With r²SCAN, we obtain for the (100) surface of Au2Cu2SnSb (I4mm) (4.2 Å film) a theoretical band gap of 0.00 eV.
Calculations on MoTaTi2C3 (P-1) with r²SCAN yield a theoretical band gap of 0.00 eV.
With HSE, we obtain for SrAg2In5 (Immm) a theoretical band gap of 0.00 eV.
Calculations on CuIn (P4/mmm) with PBEsol+SOC yield a theoretical band gap of 0.00 eV.